DFT-PBEsol run on MoIr2Co (No. 63), Rh atom occupying a Co lattice site (Rh_{Co}), 1 in 8 finished: near-Fermi-level density of states (DOS, window half-width ≈ 0.4 eV) = 0.814 states/eV per atom
DFT-HSE06 run on Bi4Ta2O11 (P-1), Ru substituting for Ta (site 2 of 2), 1 in 4 (remark: doubtful: two programs disagree under PBEsol) finished: largest local spin magnetic moment μ_spin = 1.730 μ_B
DFT-HSE06 run on PtPd4Ni4 (I4/mmm), neutral Ni vacancy, 27-atom cell, from the pure elements (remark: doubtful: it includes the strain energy of another functional's geometry) finished: E_f = 0.7 eV
DFT-HSE06 run on BaSrSi4 (P2/m) finished: calculated energy band gap = 0.0 eV